Computed values

We ran HSE06 ΔSCF on r2SCAN geometries on a metal with a share of the trapped electrons at an O vacancy (charge 0) in amorphous In-Ga-Zn oxide (In:Ga:Zn = 1:4:1) (remark: not checked against measurements; a learned potential made the glass; some sites include a lasting rearrangement of the glass) and found that its Ga 2p XPS binding-energy shift from the element's average in the defect-free film (mean over 44 Ga-occupied sites) is -0.39 eV, its Ga 2p XPS binding-energy shift from the element's average in the defect-free film (lowest of 44 sites occupied by Ga) is -0.99 eV, its Ga 2p core-level binding energy shift relative to the Ga average in the defect-free film (maximum over 44 sites where the atom is Ga) is 0.15 eV, its 1σ spread of the Ga 2p core-level binding-energy shift over 44 sites where that atom is Ga is 0.28 eV, its site-averaged Ga 2p CLS in 3-fold oxygen coordination (34 sites, site BE minus mean Ga BE in the defect-free film) is -0.36 eV and its site-averaged Ga 2p CLS in 4-fold oxygen coordination (10 sites, site BE minus mean Ga BE in the defect-free film) is -0.49 eV.
We ran HSE06 ΔSCF on r2SCAN geometries on a Ga atom (with a share of the trapped electrons; neighbours O at 1.87, 1.90 and 1.91 Å; nearest metal Ga at 2.41 Å; 2.29 Å from the defect) at interstitial H (charge -1; as a hydroxyl; nearest metals Ga at 2.3 Å, Zn at 2.5 Å, Ga at 2.7 Å, Zn at 2.8 Å and Ga at 2.9 Å) in amorphous gallium-zinc oxide (2:1 Ga:Zn) (remark: not checked against measurements; a learned potential made the glass; metals trap two of the electrons; without the cell's charged background, about 0.2 eV higher per unit of positive charge) and found that its core-electron binding energy shift ΔCEBE of Ga 2p from the Ga mean in the defect-free film is -0.71 eV.
We ran r2SCAN ΔSCF on a Ga atom (neighbours O at 1.82, 1.85, 1.87 and 1.89 Å; nearest metal Ga at 2.90 Å) in amorphous gallium-zinc oxide (5:1 Ga:Zn) (pristine structure from quench run 3) (remark: not checked against measurements; a learned potential made the glass) and found that its core-electron binding energy shift ΔCEBE of Ga 2p from the Ga mean in the defect-free film is 0.42 eV.
When a Ga atom (bonded to 5 O at 1.87 to 2.04 Å; bonded to the added O; 3.0 Å into the amorphous InGaZnO4 from the interface) at interstitial O (charge -2; 1.8 Å into the amorphous InGaZnO4 from the interface) in a stack of amorphous SiO2 on amorphous InGaZnO4 is calculated with PBEsol ΔSCF on HSE06 geometries (remark: atoms' shifts narrowly missed their lab check; one small model of the interface; includes a wider rearrangement of the stack), the Ga 2p BE shift (reference: mean peak position inside the amorphous InGaZnO4, defect absent) is -0.91 eV, the Ga 2p binding energy shift due to initial-state effects, relative to the line averaged over the interior of the amorphous InGaZnO4 before the defect is introduced is -1.00 eV and the Ga 2p binding energy shift arising from final-state effects, relative to the average line inside the amorphous InGaZnO4 in the absence of the defect is 0.09 eV.